formula	space group	case	functional	remark	ΔEf [eV/atom]
GeBiSbTe₄	-	atomically thin sheet	LDA	doubtful: it includes the strain energy of another functional's geometry	-0.09
GaVCSi	P3m1	-	LDA	doubtful: it includes the strain energy of another functional's geometry	0.63
CaSc₂HfO₆	P4/mmm	-	PBEsol	-	-2.91
GaAlN₂	Cm	ordered Cm structure with 50% unlike-atom pairs	PBEsol	-	-1.07